Calculated properties

r2SCAN with HSE06 band edges predicts that the a-ZrO2–crystalline Hf3MoN4 interface (remark: a learned potential made the glass; doubtful) has a p-type barrier height of 4.278 eV. r2SCAN with HSE06 band edges predicts that the a-Al2O3–largely disordered La3Ir interface, with 2 interfacial O atoms per nm² (remark: a learned potential made the glass; doubtful) has a p-type barrier height of 5.364 eV. r2SCAN with hybrid band edges gives an a-Al0.6Mg0.4O1.3 gate dielectric on GaN (remark: a learned potential made the glass) a valence band offset of GaN with respect to Al0.6Mg0.4O1.3 of 1.918 eV. r2SCAN with HSE06 band edges gives largely disordered LaTa on amorphous Al2O3 with 2 O/nm² between them (remark: a learned potential made the glass; doubtful) a p-type barrier height of 5.019 eV. r2SCAN with hybrid band edges gives an a-Sc0.7B0.3O0.91N0.39 gate dielectric on GaN (remark: a learned potential made the glass) a valence band offset of GaN with respect to Sc0.7B0.3O0.91N0.39 of -0.051 eV. r2SCAN with HSE06 band edges predicts that the a-ZrO2–crystalline Hf3TiN4 interface (remark: a learned potential made the glass; doubtful) has a p-type barrier height of 4.296 eV. r2SCAN with hybrid band edges gives an a-HfO1.71N0.19 gate dielectric on GaN (remark: a learned potential made the glass) a valence band offset of GaN with respect to HfO1.71N0.19 of 0.458 eV. r2SCAN with HSE06 band edges gives the a-Al2O3–CdV interface (remark: a learned potential made the glass; doubtful) a p-type barrier height of 4.49 eV. r2SCAN with HSE06 band edges predicts that the a-HfO2–largely disordered NiTa interface, with 7 interfacial O atoms per nm² (remark: a learned potential made the glass; doubtful) has a p-type barrier height of 3.896 eV. r2SCAN with HSE06 band edges gives the a-ZrO2–Ru interface (remark: a learned potential made the glass; doubtful) a p-type barrier height of 3.498 eV. r2SCAN with HSE06 band edges gives the a-HfO2–W3Os interface (remark: a learned potential made the glass; doubtful) a p-type barrier height of 3.77 eV. r2SCAN with hybrid band edges gives an a-Sn0.9Al0.1O1.95 gate dielectric on GaN (remark: a learned potential made the glass) a valence band offset of GaN with respect to Sn0.9Al0.1O1.95 of 0.976 eV.